Calculated properties

At the PBEsol level, Cu3Ga3S4O2 (space group P-1) shows a mass density of 4.899 g/cm³, an avg. NN distance r_NN of 2.009 Å, a lattice parameter along the a axis of 5.733 Å, a unit cell dimension b of 5.849 Å, a length of lattice vector c of 6.746 Å and an O–neighbour distance averaged over the 4 closest atoms of 2.018 Å. At the PBEsol level, Ca5Ir3O6S6 (space group P-62m, #189) shows a mass density of 5.250 g/cm³, an avg. NN distance r_NN of 2.239 Å, a lattice parameter along the a axis of 10.84 Å, a length of lattice vector c of 3.312 Å, an average distance between each O atom and its closest neighbour of 2.056 Å and an average distance between each S atom and its closest neighbour of 2.334 Å. At the r2SCAN level, InPb3Ru2 (space group Fmmm, #69) shows a mass density of 11.13 g/cm³, an avg. NN distance r_NN of 2.827 Å, a lattice parameter along the a axis of 6.384 Å, a unit cell dimension b of 9.273 Å, a length of lattice vector c of 9.458 Å and an In–neighbour distance averaged over the 10 closest atoms of 3.089 Å. According to r2SCAN, CoMnNi3Pt4 (space group Imm2, #44) has a mass density of 14.86 g/cm³, an avg. NN distance r_NN of 2.574 Å, a lattice parameter along the a axis of 3.725 Å, a unit cell dimension b of 8.038 Å, a length of lattice vector c of 7.986 Å and a Ni–neighbour distance averaged over the 12 closest atoms of 2.638 Å. At the r2SCAN level, Al2CuO4 spinel shows a mass density of 4.585 g/cm³, an avg. NN distance r_NN of 1.914 Å, a lattice parameter along the a axis of 8.071 Å and a Cu–neighbour distance averaged over the 4 closest atoms of 1.951 Å. As measured, it has a density of 4.6 g/cm³ (spinel, X-ray density) and a = 8.086 Å (partly inverse spinel, inversion parameter 0.20). At the r2SCAN level, Ag4C4N4STe3 (space group Pm, #6) shows a mass density of 4.016 g/cm³, an avg. NN distance r_NN of 1.623 Å, a lattice parameter along the a axis of 7.508 Å, a unit cell dimension b of 4.575 Å, a length of lattice vector c of 11.44 Å and a β (conventional cell) of 91.24 °. At the r2SCAN level, Co3InO8Tl (space group Cm, #8) shows a mass density of 7.469 g/cm³, an avg. NN distance r_NN of 1.912 Å, a lattice parameter along the a axis of 10.51 Å, a unit cell dimension b of 5.757 Å, a length of lattice vector c of 4.866 Å and a β (conventional cell) of 109.6 °. At the PBEsol level, Fe4Ga4N (space group I4/mmm, #139) shows a mass density of 8.110 g/cm³, an avg. NN distance r_NN of 2.094 Å, a lattice parameter along the a axis of 5.872 Å, a length of lattice vector c of 6.133 Å, an average distance between each Fe atom and its closest neighbour of 2.140 Å and an average distance between each Ga atom and its closest neighbour of 2.148 Å. According to HSE06, LiCdInTeSe2 (space group P1) has a mass density of 4.921 g/cm³, an avg. NN distance r_NN of 2.607 Å, a lattice parameter along the a axis of 7.533 Å, a unit cell dimension b of 7.535 Å, a length of lattice vector c of 7.551 Å and a Se–neighbour distance averaged over the 4 closest atoms of 2.605 Å. At the r2SCAN level, Y4Os2Ni2SiGe7 (space group Cm) shows a mass density of 7.857 g/cm³, an avg. NN distance r_NN of 2.530 Å, a lattice parameter along the a axis of 8.246 Å, a unit cell dimension b of 8.417 Å, a length of lattice vector c of 8.702 Å and a β (conventional cell) of 103.4 °. At the rev-vdW-DF2 level, In6TeSeF14 (space group Cm) shows a mass density of 4.003 g/cm³, an avg. NN distance r_NN of 2.196 Å, a lattice parameter along the a axis of 16.62 Å, a unit cell dimension b of 6.919 Å, a length of lattice vector c of 11.63 Å and a β (conventional cell) of 133.9 °. According to r2SCAN, Nb5Co5RuPt (space group Imm2) has a mass density of 10.07 g/cm³, an avg. NN distance r_NN of 2.578 Å, a lattice parameter along the a axis of 4.314 Å, a unit cell dimension b of 12.73 Å, a length of lattice vector c of 6.338 Å and a Ru–neighbour distance averaged over the 13 closest atoms of 2.807 Å. At the r2SCAN level, AsGaIn3P2Sb (space group Cm, #8) shows a mass density of 5.141 g/cm³, an avg. NN distance r_NN of 2.535 Å, a lattice parameter along the a axis of 14.71 Å, a unit cell dimension b of 8.503 Å, a length of lattice vector c of 8.496 Å and a β (conventional cell) of 125.1 °. According to r2SCAN, Co4HfZn2Zr3 (space group C2, #5) has a mass density of 8.781 g/cm³, an avg. NN distance r_NN of 2.458 Å, a lattice parameter along the a axis of 6.586 Å, a unit cell dimension b of 7.359 Å, a length of lattice vector c of 6.583 Å and a β (conventional cell) of 104.0 °. At the PBEsol level, Br6K2U (space group Fm-3m, #225) shows a mass density of 4.246 g/cm³, an avg. NN distance r_NN of 2.977 Å, a lattice parameter along the a axis of 10.76 Å and a K–neighbour distance averaged over the 12 closest atoms of 3.804 Å. At the r2SCAN level, Bi4BrI3Pb8 (space group R-3m, #166) shows a mass density of 8.271 g/cm³, an avg. NN distance r_NN of 3.265 Å, a lattice parameter along the a axis of 9.406 Å, a length of lattice vector c of 23.22 Å, an I–neighbour distance averaged over the 6 closest atoms of 3.489 Å and a Br–neighbour distance averaged over the 6 closest atoms of 3.453 Å. At the r2SCAN level, Cd2Ni3Pd4PtSc4Zn2 (space group Fmm2, #42) shows a mass density of 8.830 g/cm³, an avg. NN distance r_NN of 2.711 Å, a lattice parameter along the a axis of 8.305 Å, a unit cell dimension b of 8.362 Å, a length of lattice vector c of 14.43 Å and a Pt–neighbour distance averaged over the 12 closest atoms of 2.841 Å. At the PBEsol level, rhombohedral KNbO3 shows a mass density of 4.659 g/cm³, an avg. NN distance r_NN of 2.073 Å, a lattice parameter along the a axis of 5.657 Å, a length of lattice vector c of 6.946 Å and a K–neighbour distance averaged over the 6 closest atoms of 2.792 Å. When KNbO3 (rhombic, Amm2) is measured, the density is 4.64 g/cm³. At the PBEsol level, HfMnRu2Sc2 (space group I4/mmm, #139) shows a mass density of 9.028 g/cm³, an avg. NN distance r_NN of 2.728 Å, a lattice parameter along the a axis of 4.500 Å, a length of lattice vector c of 19.09 Å, a Sc–neighbour distance averaged over the 14 closest atoms of 2.941 Å and a Hf–neighbour distance averaged over the 14 closest atoms of 2.933 Å. According to r2SCAN, CuAgSiSe3 (space group P1) has a mass density of 5.342 g/cm³, an avg. NN distance r_NN of 2.359 Å, a Cu–neighbour distance averaged over the 4 closest atoms of 2.398 Å and an Ag–neighbour distance averaged over the 4 closest atoms of 2.645 Å. According to HSE06, Cs2AgCoI6 (space group P-3m1) has a mass density of 4.683 g/cm³, an avg. NN distance r_NN of 2.954 Å, a lattice parameter along the a axis of 8.145 Å, a length of lattice vector c of 7.369 Å and an average distance between each I atom and its closest neighbour of 2.646 Å. At the r2SCAN level, Ni3PdGe4 (space group Cc) shows a mass density of 8.464 g/cm³, an avg. NN distance r_NN of 2.367 Å, a lattice parameter along the a axis of 6.984 Å, a unit cell dimension b of 10.87 Å, a length of lattice vector c of 6.867 Å and a β (conventional cell) of 120.4 °. At the r2SCAN level, ordered ScTe0.375Se0.625 (space group Imm2, #44) shows a mass density of 5.264 g/cm³, an avg. NN distance r_NN of 2.747 Å, a lattice parameter along the a axis of 3.926 Å, a unit cell dimension b of 26.50 Å, a length of lattice vector c of 6.898 Å and a Te–neighbour distance averaged over the 6 closest atoms of 2.878 Å. At the r2SCAN level, NiZr (space group I4/mmm) shows a mass density of 7.659 g/cm³, an avg. NN distance r_NN of 2.679 Å, a lattice parameter along the a axis of 6.459 Å, a length of lattice vector c of 12.47 Å and a Zr–neighbour distance averaged over the 8 closest atoms of 2.772 Å.